Simulation summary

compound	symmetry	system	method	remark	result
gallium nitride	-	As_Ga, 1 of 18 replaced	SevenNet-l3i5 (machine-learned potential)	-	ΔE_sub 3.18 eV
PdSe2	Pa-3	Cr substituting for Pd, 1 in 8	r2SCAN+rVV10	-	ΔE_sub -0.68 eV
W2Rh9Zn	P4/mmm	-	rMS-RPBEl	-	DOS near EF (about ±0.4 eV) 0.703 states/eV per atom
Al2Ge2O7(010) slab	P21/c	slab thickness = 14.4 Å	DFT (PBEsol)	-	E_vac − E_VBM 7.83 eV
InAlAsSb	R3m	V_As^0 (next to 3 Al and 1 In), 32 atoms per supercell, pure elements as reference	DFT-LDA	doubtful: it includes the strain energy of another functional's geometry	energy of formation 3.24 eV
Rb2AsOF5(100) slab	I4mm	slab thickness = 5.9 Å	PBEsol+D3(BJ)	-	electron affinity (EA) 2.06 eV
Hf5Ti2C7	P-1	Na_Hf (site 3 of 3), 1 of 10 replaced	MS-PBEl	doubtful: it includes the strain energy of another functional's geometry	ΔE_sub 7.23 eV
MgCd2SSe2(100) slab	Cmc21	slab thickness = 6.3 Å	HSE06 hybrid DFT	-	E_vac − E_VBM 6.73 eV